crystal	symmetry	functional	E_f [eV/atom]
C2SiGe3	Cm, no. 8	DFT-r2SCAN	0.44